Calculated properties

* tetragonal Ca3W2P6 in I4/mmm, no. 139: PBEsol (remark: without LO-TO splitting) top optical phonon 474 cm-1
* tetragonal TiCo2Pt in P4/mmm, no. 123: r2SCAN+rVV10 (remark: doubtful) energy of formation -0.51 eV/atom
* hexagonal Sc2TeSe in P-6m2, no. 187: PBEsol+SOC (remark: doubtful: it includes the strain energy of another functional's geometry) energy relative to the P63/mmc structure 77.83 meV/atom
* tetragonal LiZn2GaS4 in I-42m, no. 121: SOGGA mean electronic relative permittivity 5.581, long-wavelength refractive index (mean over directions) 2.362, birefringence (extraordinary less ordinary index) 0.031